Simulation summary

crystal & system & theory & shortest bond from adsorbate O to surface Zr [Å] & largest change in O-H bond length on adsorption [Å] \\
\hline
OH adsorbed on hydroxylated monoclinic ZrO2(-111), with 4.5 bridging OH per nm² & coverage 0.75 per nm², intact & r2SCAN+rVV10 & 2.35 & -0.003 \\